non-crystalline Si₃N₄ with 4.3 surface NH₂ and 4.3 surface NH per square nanometer, tricarbonyl(trimethylenemethane)ruthenium adsorbed, 1.16 nm² cell, gas at 10 Pa by transition-state theory on r²SCAN+rVV10 (remark: not checked against measurements; one patch of a glass that a learned potential made; the slab has a lower form) -> log10(equilibrium coverage) of the molecularly adsorbed species at 250 °C, as a fraction of sites and with reactions neglected -7.4
the gas-phase ion-pair formation e⁻ + CrOF3 → CrF3⁺ + O⁻ + e⁻ by r²SCAN-D4//ωB97X-D3(BJ) (remark: not checked against measurements) -> thermodynamic energy threshold E_thr at 0 K 13.99 eV